First-principles data

| compound | symmetry | case | functional | electron affinity [eV] |
|---|---|---|---|---|
| cubic Na3SbSe4 (0 0 1) | I-43m, #217 | d_slab = 7.4 Å | revPBE+D3(BJ) | 4.40 |